Simulation summary

- stannite Cu2HgSiTe4 (space group I-42m): vdW-DF2 formation energy -0.1 eV/atom
- barium magnesium silicide BaMgSi (space group Pnma, orthorhombic): DFT-PBEsol formation energy -0.4 eV/atom
- Pd-In compound Pd₈In (space group I4/mmm, tetragonal): PET-OMAD-S (machine-learned potential) formation energy -0.2 eV/atom
- Ba3SrCu2Si4O14 (space group Cm): MACE-MPA-0 (machine-learned potential) formation energy -2.7 eV/atom
- CO₂ (space group C2, monoclinic): WC (remark: doubtful: it includes the strain energy of another functional's geometry) formation energy -0.9 eV/atom
- rubidium palladium fluoride Rb₂PdF₆ (space group Fm3̄m, cubic): DFT-r2SCAN formation energy -2.3 eV/atom
- Tl₂SnF₂BrCl₃ (space group C2, monoclinic): DFT (LDA) (remark: doubtful: it includes the strain energy of another functional's geometry) formation energy -1.7 eV/atom
- BaSr₃SeTe₃ (space group Amm2, orthorhombic): PET-OMAD-S (machine-learned potential) formation energy -1.8 eV/atom
- Pt₃TiTeSe₇ (space group Cm, monoclinic), atomically thin sheet, 1 ML: rVV10 formation energy -0.4 eV/atom
- hafnium zirconium cobalt arsenide HfZrCoAs (space group P2₁/m, monoclinic): DFT-PBEsol formation energy -0.8 eV/atom
- Ta-Mo-Rh-Co compound TaMoRhCo (space group Fmmm, orthorhombic): DFT-r2SCAN formation energy -0.1 eV/atom
- Ag-In-Au compound Ag₁₂In₃Au (space group Fmm2, orthorhombic): DFT-HSE06 (remark: doubtful: it includes the strain energy of another functional's geometry) formation energy -0.1 eV/atom
- CrWCN (space group P3m1, trigonal): SCAN+rVV10 (remark: doubtful: it includes the strain energy of another functional's geometry) formation energy -0.2 eV/atom
- Li-Zr-Cu-Au compound LiZrCu₃Au (space group R3m, rhombohedral): DFT (LDA) (remark: doubtful: it includes the strain energy of another functional's geometry) formation energy -0.2 eV/atom
- W-Co-Ni-Al compound W₃CoNiAl₃ (space group P6̄2c, hexagonal): SOGGA (remark: doubtful: it includes the strain energy of another functional's geometry) formation energy 0.1 eV/atom
- yttrium copper telluride Y₂CuTe (space group Cmcm, orthorhombic): DFT-PBEsol formation energy -0.8 eV/atom
- Hf6AlN (space group R-3): mBEEF (remark: doubtful: it includes the strain energy of another functional's geometry) formation energy -0.5 eV/atom
- ScGe2BiTe5 (space group R3m): DFT (LDA) formation energy -0.4 eV/atom
- Ir-Cu-Al compound Ir₂Cu₃Al₃ (space group P3m1, trigonal): DFT-PBEsol formation energy -0.3 eV/atom
- SnSi₅N₈ (space group F4̄3m, cubic): DFT-r2SCAN formation energy -0.8 eV/atom
- Hf-Ti-In compound Hf₃Ti₂In (space group Cmmm, orthorhombic): PET-OMAD-S (machine-learned potential) formation energy -0.1 eV/atom
- Mg₂CdHgTe₂Se₂ (space group P1, triclinic): PET-OMAD-S (machine-learned potential) formation energy -0.7 eV/atom
- LiSnS2 (space group R-3m): PET-MAD-S 1.6 (machine-learned potential) formation energy -0.8 eV/atom
- Mg₂La₂Sb₂N (space group I4/mmm, tetragonal): PET-OMAD-S (machine-learned potential) formation energy -1.0 eV/atom
- Ti2PtS4Se2 (space group Cm): r2SCAN+D3(BJ) formation energy -1.1 eV/atom
- Ti₃CAs (space group Cmcm, orthorhombic): DFT-r2SCAN formation energy -1.1 eV/atom
- calcium iridium germanide Ca₃Ir₂Ge₄ (space group C2/m, monoclinic): optB88-vdW (remark: doubtful: it includes the strain energy of another functional's geometry) formation energy -0.6 eV/atom
- HfZr₃SiC₂ (space group Cmcm, orthorhombic): DFT (LDA) (remark: doubtful: it includes the strain energy of another functional's geometry) formation energy -0.9 eV/atom
- zirconium niobium titanium germanide ZrNb₃Ti₂Ge₄ (space group Amm2, orthorhombic): DFT-PBEsol formation energy -0.7 eV/atom
- cadmium tin tungsten oxide CdSnWO₆ (space group P4₂nm, tetragonal): DFT-PBEsol formation energy -1.8 eV/atom
- calcium nickel oxide Ca₂Ni₃O₈ (space group C2/m, monoclinic): BEEF-vdW (remark: doubtful: it includes the strain energy of another functional's geometry) formation energy -1.5 eV/atom
- rubidium strontium tin selenide Rb₂SrSn₂Se₄ (space group C2/m, monoclinic): r2SCAN+D3(BJ)-ATM (remark: doubtful: it includes the strain energy of another functional's geometry) formation energy -1.2 eV/atom